Computed values

Ca₃SnSe₄ (space group Cmmm); r2SCAN+rVV10; net moment: 0.00 μB/atom